First-principles data

r2SCAN on r2SCAN+rVV10 geometries gives one triplet O2 molecule in Y2O3 in non-crystalline form (guest in the most stable position of one cell, its centre 1.74 Å from the nearest atom of the empty glass, nearest guest–host pair O–O at 2.43 Å) (remark: not checked against measurements; a learned potential made the glass; bonds of the glass change; the search can miss sites where the gas takes an electron or reacts; the gas is partly an ion, which semilocal DFT favours) a solution energy (from the free gas, negative if bound) of 0.71 eV.